1. amorphous In-Zn-O with In:Zn = 1:2, O atom (bonded to 2 In and 2 Zn; to 3 In and 1 Zn without the defect; 2.25 Å from the defect) at an O vacancy holding one H (charge +1; as H on metal; the missing O was bonded to 1 In and 3 Zn; nearest metals Zn at 1.7 Å, Zn at 2.0 Å, Zn at 2.3 Å, In at 2.8 Å and In at 3.1 Å): LAK on r2SCAN geometries (remark: such values missed their lab check; a learned potential made the glass; includes a lasting rearrangement of the glass; the sign means little, as η is near 1) electric quadrupole coupling constant C_Q of the O-17 nucleus -2.12 MHz
2. hydroxylated α-Al2O3(0001) (15.3 bridging OH/nm²), band of the O-C stretch of CH3 bonded to O (2 modes per cell) at the reacting site after the step O-H* + SiPh(OMe)3 → O-SiPh(OMe)2* + MeOH, in-plane cell area of 1.4 nm²: rev-vdW-DF2 (remark: the product may have lower forms) avg. bond length (stretching bonds) 1.430 Å
3. Zn diffusion along the Σ13 (31-40)[0001] symmetric tilt grain boundary in hcp Ru: RPBE (remark: the same calculation in r2SCAN missed its lab check) activation energy Q for diffusion parallel to [0001], incl. any defect formation 2.72 eV, activation energy Q for diffusion parallel to [5-720], incl. any defect formation 2.65 eV, activation energy in the easiest direction minus the bulk value -1.75 eV, difference between grain-boundary and bulk activation energies plus segregation energy (lowest-barrier direction) -2.44 eV
4. 4H-silicon carbide [P63mc], silicon vacancy next to silicon-site germanium (V_Si–Ge_Si), hexagonal–hexagonal Si site pair, spin magnetic moment 2 μB at charge 0 and 3 μB at charge -1, in a higher-lying local minimum at charge 0: HISS (remark: the same atoms are lower as another defect; may be a broken-symmetry spin state; the pair isn't bound at some charges) ΔQ (0/-1) 0.69 amu^½ Å, maximum atomic displacement between charge states 0 and -1 0.06 Å
5. zirconium trialuminide [I4/mmm], free-standing 0.81 nm diameter [100] nanowire, D0_23, 12-atom axial repeat (Al9Zr3), T = 300 K, axial transport: RPBE on rescaled r2SCAN geometries (remark: not checked against measurements; functionals differ widely on its moments; its moments gain little, and may vanish with more k-points) ballistic conductance G_b 4.65 G₀, ballistic conductance per unit cross-sectional area 0.683 ×10¹⁵ S/m², ballistic conductance per unit area relative to bulk 1.60, bulk-normalized conductivity (CRTA, same τ as bulk) 0.728, majority-spin ballistic conductance fraction G_maj/(G_maj + G_min) 50 %
6. fivefold site of ScF3(100), ligand transfer F* + AlCl(CH3)2 → CH3* + AlFCl(CH3), which hands CH3 to a top Sc atom (originally bonded to 5 F; already with 2 CH3 in place of as many F), surface area of 1.62 nm² per cell: rev-vdW-DF2//r2SCAN+rVV10 (remark: r2SCAN+rVV10 missed its lab check on barriers; a lower path may exist; other bonds change too) reverse barrier height referenced to the adsorbed products 0.08 eV
7. wet-chemical oxidation of the Si-Si bond in the SiGe model cluster SiF3-Si(SiH3)2GeH3 by aqueous peracetic acid, 3 more waters included explicitly, 1 mol dm⁻³ etchant, oxidation proceeds stepwise: r2SCAN-D4/SMD//B3LYP-D4 (remark: this method missed its lab check) G(reactant complex) − G(separated reactants) at 25 °C 25.5 kJ mol⁻¹, free energy of TS1 (Si–O formation with H transfer) relative to the isolated reactants at 25 °C 25.1 kJ mol⁻¹, Gibbs free energy of the intermediate (adduct) relative to the separated reactants at 25 °C 8.6 kJ mol⁻¹, ΔG(TS2) vs. separated reactants (Si–O formation, Si–Si and O–O scission, H transfer, 25 °C) 4.1 kJ mol⁻¹, free energy of the product complex with respect to the isolated reactants at 25 °C -476.9 kJ mol⁻¹
8. ordered In0.5Al0.5P [P-4m2], indium-site gallium (Ga_In), μ_i = μ_i(pure element) for every species: HSE06 hybrid DFT (remark: not checked against measurements) midgap formation energy -0.33 eV, favoured charge state with the Fermi energy at the middle of the band gap 0.00 e, energy of formation for net charge 0 with the electron chemical potential at the VBM -0.33 eV
9. amorphous In-Zn-O with In:Zn = 1:3, O atom (bonded to 2 In and 2 Zn at 2.04 to 2.17 Å), non-defective cell, melt-quench realization 5: r2SCAN meta-GGA (remark: such values missed their lab check; a learned potential made the glass; the sign means little, as η is near 1) electric quadrupole coupling constant C_Q of the O-17 nucleus 2.49 MHz, quadrupolar asymmetry 0.95
10. amorphous In-Ga-Zn oxide (In:Ga:Zn = 2:1:3), O atom (neighbours Zn at 1.94 Å (which has 4 O), Zn at 1.97 Å (4 O), In at 2.08 Å (5 O), Zn at 2.47 Å (5 O); 3.86 Å from the defect) at an O vacancy (charge +2; the missing O was bonded to 1 In and 3 Zn; nearest metals Zn at 1.9 Å, Zn at 2.1 Å, In at 2.5 Å, Zn at 2.6 Å and Zn at 3.1 Å): LAK ΔSCF on r2SCAN geometries (remark: not checked against measurements; a learned potential made the glass; without the cell's charged background, about 0.2 eV higher per unit of positive charge) oxygen 1s core-level binding energy minus its mean value in the film without defects -0.61 eV
11. single Nb adatom at a close-packed step on the Ta(110) surface: RPBE (remark: the same calculation in r2SCAN+rVV10 missed its lab check on metal adatoms) E_ads at the step foot (vs. free atom, negative = bound) -6.387 eV
12. Ge(100)-2×1 surface saturated with H–Ge–Ge–OH dimers, all oriented the same way within a row, surface Ge atom (bonded to H and 3 Ge; 1.6 Å below the adsorbate-free surface's top heavy atom) beside reacted SiHCl3 (split into Cl3HOSi (with OH from the slab, with no bond to the surface) and H (on Ge)), adsorbed at a surface density of 0.78 × 10¹⁴ per cm²: PBEsol ΔSCF on r2SCAN+rVV10 geometries (remark: its lab check passed, but had no case like this; a 3p hole stands in for the 3d one; other products may be lower) Ge 3d5/2 binding energy (referenced to the vacuum level of the adsorbate-free surface, calibrated to one measured line) 33.97 eV, ΔE_B(Ge 3d5/2) relative to the substrate line 0.10 eV
13. fluorinated monoclinic HfO2(001), with 7.6 bridging F per nm², then modified (added HF: 0.9 per nm²), recoil ejection of F from the surface, kick along the outward normal to the F atom, which has 1 F-Hf bond to the surface and is outermost, 1.06 nm² cell at 0 K, one trajectory after a recoil of 8.155 eV: r2SCAN molecular dynamics (remark: the fragment may still share charge with the slab where its flight was stopped) outward normal displacement of F at t = 6.09 fs 0.54 Å, outward normal displacement of F at t = 12.93 fs 1.07 Å, outward normal displacement of F at t = 19.37 fs 1.51 Å, outward normal displacement of F at t = 28.06 fs 2.04 Å, outward normal displacement of F at t = 37.06 fs 2.53 Å, outward normal displacement of F at t = 47.56 fs 3.05 Å
14. zinc blende ZnO co-doped with 8.33% Li and 8.33% Al on the cation sites, unstressed, disorder represented by a single Zn40Li4Al4O48 quasirandom cell: DFT-LDA (remark: the same calculation in HSE06 missed its lab check) calculated band gap (counting any defect levels) 0.97 eV
15. substitutional carbon on the oxygen site with additional hydrogen in the vicinity of the amorphous Al2O3/bixbyite In2O3(001) interface, in bixbyite In2O3, 2.5 Å from interface 1: HSE06 hybrid DFT (remark: one site in one model; includes a wider rearrangement of the stack; the passivant doesn't stay bonded at the defect; its depth differs with its charge; not checked against measurements) binding energy (positive if bound) relative to interstitial H 7.3 Å into the bixbyite In2O3 (Fermi level at the CBM of bixbyite In2O3) 0.03 eV
16. amorphous In-Zn oxide (In:Zn = 5:1), In atom (bonded to 6 O; 3.18 Å from the defect) at an O vacancy (charge 0; the missing O was bonded to 3 In; nearest metals In at 2.3 Å, In at 2.3 Å, In at 2.4 Å, In at 2.8 Å and In at 3.2 Å): HSE06 on r2SCAN geometries (remark: such values missed their lab check, which had only other elements; a learned potential made the glass) ¹¹⁵In C_Q 180 MHz
17. reactant complex of the gas-phase protolysis Mo(N(CH3)2)4 + CH3CH(CH3)OH → Mo(CH3CH(CH3)O)(N(CH3)2)3 + HN(CH3)2, singlet state: PW6B95-D3(BJ)//ωB97X-D3(BJ) (remark: not checked against measurements) enthalpy at 298 K with respect to the infinitely separated reactants -23.1 kJ mol⁻¹
18. hafnium diboride [P6/mmm], interstitial osmium (Os_i) diffusion: optB86b-vdW on r2SCAN geometries (remark: not checked against measurements) E_m in the (001) plane 3.46 eV, upper bound on the barrier to 3D long-range migration, E_m 4.10 eV, energy of the true interstitial relative to the lowest-energy configuration, in which it occupies a host site 3.04 eV, interstitial migration energy E_m along a path that never takes a substitutional site 0.42 eV
19. isolated C atom on free-standing pristine single-layer 1H-MoS2: rev-vdW-DF2 on r2SCAN+rVV10 geometries (remark: barely checked against measurements; a lower state that displaces an atom of the sheet isn't counted) binding energy at the most stable site (relative to the free atom, positive if bound) 3.13 eV
20. SiHCl3 adsorbed on Co/Si-terminated CoSi(100) precovered with 8.5 Cl per nm², 1.17 nm² cell: r2SCAN+rVV10//rev-vdW-DF2 (remark: the same calculation in rev-vdW-DF2 missed its lab check on clean surfaces; the surface itself rearranges; the slab's lower magnetic state isn't used) E_ads (negative if bound) -0.37 eV
21. amorphous phase of In-Ga-Zn-O with 3:2:1 cation stoichiometry, O atom (bonded to 2 In, 1 Ga and 1 Zn; 3.38 Å from the defect) at an O vacancy holding one H (charge +1; as H on metal; the missing O was bonded to 2 In, 1 Ga and 1 Zn; nearest metals Ga at 1.8 Å, Zn at 2.1 Å, In at 2.2 Å, In at 2.5 Å and In at 3.4 Å): r2SCAN meta-GGA (remark: not checked against measurements; a learned potential made the glass; without the cell's charged background, about 0.2 eV higher per unit of positive charge; with the core hole its sign may differ) O 1s XPS binding energy shift (initial-state approximation) referenced to the mean of all O sites in the defect-free film -0.13 eV, O 1s binding energy shift in the initial-state approximation, relative to the same atom without the defect 0.11 eV
22. reactant complex of the gas-phase abstraction Cu(P(CH3)3)(acac) + Cl → Cu(P(CH2)(CH3)2)(acac) + HCl, doublet; acac: acetylacetonate: ωB97X-D3(BJ) C-H internuclear distance for the bond broken in going from reactants to products 1.10 Å, Mayer bond order of the C–H bond broken in the reaction 0.93, chlorine–hydrogen distance for the bond that the reaction forms 2.86 Å, Mayer bond order (MBO) of the Cl–H bond created during the reaction 0.02
23. MgO [Fm-3m], N on O's site next to N on O's site, charge +2, spin 1, about D2h symmetry, nucleus: N with 1 N at 1.30 Å and 4 Mg at 2.03 to 2.32 Å, part of the defect and with the most spin, mean of 2 alike: HSE06 hybrid DFT atomic p spin population ρ_p (PAW sphere) 0.554 electrons
24. reaction CH3CH(CH3)OH* → CH3CH(CH2)OH* + H* on Rh(111) precovered with 1.3 hfac per nm², 1.57 nm² cell, hfac: hexafluoroacetylacetonate: optB88-vdW//rev-vdW-DF2 (remark: the same calculation in rev-vdW-DF2 missed its lab check on clean surfaces' barriers; any barrier to entering the layer is left out) saddle-point energy with respect to the gaseous reactant -0.79 eV
25. a-SiOₓ (x = 1.75, Si40O70 model), one NH3 molecule, at one cell's bottleneck, in a ring of 8 Si and 7 O atoms, centred 2.39 Å from the nearest atom of the undisturbed glass, closest contact H to O 1.98 Å: transition-state theory on r2SCAN+rVV10 (remark: not checked against measurements; the glass is a bond-switching model; uncertain by an order of magnitude or more; a real film may be far more permeable) log_10 of the 200 °C dilute-gas permeability through that cell, expressed in mol s⁻¹ m⁻¹ Pa⁻¹ -18.5, log_10 of the 400 °C dilute-gas permeability through that cell, expressed in mol s⁻¹ m⁻¹ Pa⁻¹ -17.4, log_10 of the 900 °C dilute-gas permeability through that cell, expressed in mol s⁻¹ m⁻¹ Pa⁻¹ -16.2
26. Mo [Im-3m], Ta-H pair (Ta on Mo's site and interstitial H), 108-site supercell, 3.62 Å apart, sharing 1 host neighbour, H beside 4 Mo: r2SCAN meta-GGA minimum H-Mo distance 1.83 Å
27. amorphous In-Ga-Zn oxide (In:Ga:Zn = 3:1:1), O atom (bonded to 4 In; 3.75 Å from the defect) at interstitial H (charge -1; as a hydroxyl; nearest metals Ga at 2.5 Å, In at 2.6 Å, In at 2.6 Å, Ga at 2.6 Å and In at 3.1 Å): HSE06 on r2SCAN geometries (remark: such values missed their lab check; a learned potential made the glass; metals trap two of the electrons, and in HSE06 such forms are almost never as stable as charge +1) electric quadrupole coupling constant C_Q of the O-17 nucleus 3.61 MHz
28. Cu substituting for Mo at the coincidence interface of tetragonal MoSi2(110) with Si-terminated 3C-SiC(111), one solute atom per 0.71 nm², matched at 4:9 surface cells, rotated by 0.1°, SiC strained by -2% and -2.3%: r2SCAN meta-GGA (remark: this method missed its lab check; an idealized interface, with no sites tried inside the SiC) Rice-Wang embrittlement energy per solute atom, signed negative for embrittlers and positive for cohesion enhancers, solute ending up on the MoSi2 fracture surface -0.88 eV, ΔW_sep/A, solute on the MoSi2 fracture surface -0.20 J m-2
29. alpha-cristobalite SiO2 (101) surface carrying 4.9 × 10¹⁴ single silanols/cm², band of the wag of NH2 bonded to Hf (one mode per cell) at the reacting site after the step O-HfBr3* + NH3 → O-HfBr2(NH2)* + HBr (earlier: HfBr4 binds at O-H and loses Br as HBr), in-plane cell area of 1.6 nm²: HSE06-D3(BJ) (remark: not checked against measurements; the product may have lower forms; less sure, as it couples to atoms that were held) infrared intensity per cell for polarization perpendicular to the surface 32 km/mol
30. an intermediate of the gas-phase protolysis Pt(CH3O)F5 + CH3OH → Pt(CH3O)2F4 + HF, triplet, whose only reacting bonds are the old Pt-F and the new H-F: PW6B95-D3(BJ)//ωB97X-D3(BJ) (remark: not checked against measurements; a species has a lower, rearranged form; strong spin-orbit coupling is left out) enthalpy at 298 K with respect to the infinitely separated reactants -31.8 kJ mol⁻¹
31. substitutional Mg on the Ni site in amorphous Ni50Zr50, mean across local environments, one per site: PBEsol on r2SCAN geometries (remark: not checked against measurements; a learned potential made the glass; only 1 site gave a value; sites were chosen for an easy hop of the host's atom) binding energy of the solute–V_Ni pair at neighbouring sites (positive = bound) 0.25 eV, ΔE‡ for the hop into a neighboring Ni vacancy 0.31 eV
32. a parallel bilayer of GaSe-type InS on SnSe2 midway between AbC AbbA and AbC BccB stacking, sites lettered from the bottom, anions in capitals, strained to a common lattice: rev-vdW-DF2 (remark: not checked against measurements; sensitive to the choice of valence shells) energy relative to AbC AbbA stacking 21.95 meV per unit cell, interlayer spacing d (between the facing atomic planes) 3.111 Å